Calculated properties

1. orthorhombic CHf₃N₃Nb [Amm2, No. 38], biaxial ε∥ = -1%, (001) plane: r²SCAN V/N 11.4 Å³/atom